{"formula": "tetragonal RuCr₆", "sg": "I4/mmm, #139", "xc": "r²SCAN", "formation energy from the elements [eV/atom]": 0.07}
{"formula": "BaCu3NbO5", "sg": "P-1", "xc": "HSE06", "formation energy from the elements [eV/atom]": -1.86}
{"formula": "triclinic Cs₈CrO₅N₉F", "sg": "P1, #1", "xc": "r2SCAN+rVV10", "formation energy from the elements [eV/atom]": -1.15}
{"formula": "monoclinic IrCu₃O₅", "sg": "P2₁/c, #14", "xc": "r²SCAN", "formation energy from the elements [eV/atom]": -0.71}
{"formula": "monoclinic WSn₂O₄", "sg": "P2₁/c, #14", "xc": "r2SCAN+rVV10", "formation energy from the elements [eV/atom]": -1.61}
{"formula": "triclinic Y₂C₃Sb", "sg": "P1, #1", "case": "spin polarization neglected", "xc": "r2SCAN+rVV10", "formation energy from the elements [eV/atom]": -0.58}
{"formula": "cubic Sc₃Se₄", "sg": "I4₁32, #214", "xc": "r2SCAN+rVV10", "formation energy from the elements [eV/atom]": -1.95}
{"formula": "Fe2Ga", "sg": "P63/mmc", "xc": "r²SCAN", "formation energy from the elements [eV/atom]": -0.03}
{"formula": "TlRuO3", "sg": "R-3", "xc": "r²SCAN", "formation energy from the elements [eV/atom]": -1.05}
{"formula": "FeGa2Al", "sg": "P-421m", "xc": "r²SCAN", "formation energy from the elements [eV/atom]": -0.15}
{"formula": "monoclinic TiPt₂O₆", "sg": "P2/m, #10", "xc": "HSE06", "formation energy from the elements [eV/atom]": -1.37}
{"formula": "monoclinic Ga₂PtSiS₆", "sg": "C2/m, #12", "xc": "r2SCAN+rVV10", "formation energy from the elements [eV/atom]": -0.67}
{"formula": "monoclinic Ga₃SbAs₂", "sg": "C2, #5", "xc": "r2SCAN+rVV10", "formation energy from the elements [eV/atom]": -0.34}
{"formula": "trigonal NiFe₂Y₅", "sg": "P3m1, #156", "xc": "r²SCAN", "formation energy from the elements [eV/atom]": 0.05}
{"formula": "tetragonal BiV₂", "sg": "I4/mmm, #139", "xc": "r2SCAN+rVV10", "formation energy from the elements [eV/atom]": -0.05}
{"formula": "orthorhombic ZrGe₂ (zirconium digermanide)", "sg": "Cmcm, #63", "xc": "r²SCAN", "formation energy from the elements [eV/atom]": -0.63}